Simulation summary

- free-standing (100) slab of polar orthorhombic (Pca21) ZrO2 with 6 cation layers, polar axis c, with 4 H2O taken up on each face per 26 Å² cell: one-shot HSE06 on r²SCAN+rVV10 orbitals and geometries (remark: not checked against measurements) energy relative to the bulk monoclinic (P21/c) phase and free H2O at 0 K -116.9 meV per cation, energy of the crystal that it was cut from relative to the bulk monoclinic (P21/c) phase 62.4 meV per cation
- free-standing (100) slab of polar orthorhombic (Pca21) Hf0.5Zr0.5O2 with 8 cation layers, polar axis c, Hf and Zr in alternate planes, with 2 H2O taken up on each face per 26 Å² cell: PBEsol on r²SCAN+rVV10 geometries (remark: not checked against measurements) energy relative to the bulk monoclinic (P21/c) phase and free H2O at 0 K 18.8 meV per cation, energy of the crystal that it was cut from relative to the bulk monoclinic (P21/c) phase 55.2 meV per cation
- free-standing (100) slab of tetragonal (P42/nmc) HfO2 with 8 cation layers, indexed on a 3.6 × 3.6 × 5.2 Å cell, with 1 H2O taken up on each face per 37 Å² cell: LDA on r²SCAN+rVV10 geometries (remark: not checked against measurements; it may have no barrier to the lower form; only metastable) energy relative to the bulk monoclinic (P21/c) phase and free H2O at 0 K 334.8 meV per cation